HSE06 hybrid DFT gives Sr2ZnP2 (Pmmn, #59) a computed band gap of 1.09 eV.

HSE06 hybrid DFT predicts that LaBi2O4I (P4/mmm, #123) has a computed band gap of 2.00 eV.

r2SCAN+rVV10 gives BaPb3Bi4 (P4/mmm) a computed band gap of 0.00 eV.

r2SCAN+D4 predicts that ScZr2O5Br (Pmmn, #59) has a computed band gap of 3.28 eV.